| Crystal | Space group | System | Functional | Remark | Result |
|---|---|---|---|---|---|
| orthorhombic Ca2IrO4 | Pbca | - | PBEsol+U | - | static k value 23.9 |
| orthorhombic BiMn2O5 | Pbam | - | r²SCAN+U | - | average phonon frequency of the Bi atoms 102 1/cm; average phonon frequency of the Mn atoms 309 1/cm; average phonon frequency of the O atoms 429 1/cm |
| rock salt ScSb | - | - | r²SCAN+rVV10 | - | per-axis rms displacement of Sc atoms from equilibrium at 298 K 0.090 angstrom; per-axis rms displacement of Sb atoms from equilibrium at 298 K 0.082 angstrom |
| monoclinic BiP3O9 | P21/c | - | r2SCAN | - | ε_∞ 3.01; ionic part of the relative permittivity 7.57; RI 1.73; birefringence 0.034; reflectivity below the band gap 0.072; optical polarizability 16.4 Å³ per formula unit |
| Sr2Cu(PO4)2 | C2/m | - | r2SCAN | - | isochoric specific heat capacity (298 K) 0.523 J g⁻¹ K⁻¹ |
| tetragonal Na2YbGeO4 | I-42m | temp. 600 K | r2SCAN | - | lattice thermal conductivity κ_L of an individual 100 nm crystallite along the a axis 2.6 W m⁻¹ K⁻¹; lattice thermal conductivity κ_L of an individual 100 nm crystallite along the b axis 2.6 W m⁻¹ K⁻¹; lattice thermal conductivity κ_L of an individual 100 nm crystallite along the c axis 1.6 W m⁻¹ K⁻¹ |
| trigonal SrFeIrO6 | P312 | - | r²SCAN+U | - | average phonon frequency of the Sr atoms 123 1/cm; average phonon frequency of the Fe atoms 271 1/cm; average phonon frequency of the Ir atoms 185 1/cm; average phonon frequency of the O atoms 423 1/cm |
| tetragonal Ca2SeS | P4/mmm | - | r2SCAN | - | per-axis rms displacement of Ca atoms from equilibrium at 0 K 0.052 angstrom; per-axis rms displacement of Se atoms from equilibrium at 0 K 0.042 angstrom; per-axis rms displacement of S atoms from equilibrium at 0 K 0.054 angstrom |
| tetragonal BaAl4 | I4/mmm | - | r2SCAN | - | average phonon frequency of the Ba atoms 91 1/cm; average phonon frequency of the Al atoms 221 1/cm |
| chalcopyrite AgAlS2 | - | Al 2p core level, reference: aluminium, in space group 225 | r2SCAN | - | VBM-referenced binding energy (BE) 73.29 eV; core-electron binding energy shift (ΔCEBE) 0.59 eV; initial-state CLS -0.60 eV; core-hole screening contribution to the binding energy shift 1.19 eV |
| Mg2AsN3 | Cmc21 | - | r2SCAN | - | powder d_eff 1.98 pm/V; max. d_SHG (all polarizations parallel) 2.57 pm/V; Miller's rule coefficient Δ 0.050 pm/V |
| triclinic LaIrO5 | P-1 | - | r2SCAN | has imaginary modes | most negative phonon frequency -14 1/cm |
| cubic Mg3ZnSe4 | P-43m | - | r²SCAN and r²SCAN+rVV10 | - | static k value 7.3 |
| MgMnHfSe4 | Imma | at 300 K | r2SCAN | - | cubic anharmonic force as a percentage of the harmonic force at classical thermal displacements 21; percentage contribution of four-phonon processes to the scattering of heat-carrying phonons 11; percentage of κ_lat carried by phonon coherences 11 |
| tetragonal Ba3FeSbO7 | I4mm | - | r²SCAN+U | - | square root of the c-axis mean-square displacement (MSD) of O at 298 K 0.093 angstrom; u_rms,⊥c(O, 298 K) 0.088 angstrom |
| monoclinic Ag2CuMnO4 | P2/m | temp. 300 K | r²SCAN+U | - | κ_L,a 6.6 W m⁻¹ K⁻¹; lattice thermal conductivity κ_l in the b direction 20 W m⁻¹ K⁻¹; phonon thermal conductivity parallel to c 14 W m⁻¹ K⁻¹ |